Within LAK on r2SCAN geometries, an O atom (bonded to 2 Ga and 2 Zn at 1.83 to 2.38 Å) in am-InGaZnO<sub>4</sub> (pristine structure from quench run 6) (remark: such values missed their lab check; a learned potential made the glass) is found to have a ¹⁷O quadrupole coupling constant (C_Q) of -4.06 MHz. An O atom (bonded to 2 In, 1 Ga and 1 Zn; 3.86 Å from the defect) at an O vacancy holding two H (charge 0; as two H on metals; the missing O was bonded to 1 In, 1 Ga and 2 Zn; nearest metals In at 1.9 Å, Ga at 2.0 Å, Zn at 2.1 Å, Zn at 2.2 Å and Zn at 3.6 Å) in amorphous In-Ga-Zn oxide (In:Ga:Zn = 2:1:1) was studied in HSE06 on r2SCAN geometries (remark: such values missed their lab check; a learned potential made the glass; the sign means little, as η is near 1), where its ¹⁷O quadrupole coupling constant (C_Q) equals 4.18 MHz.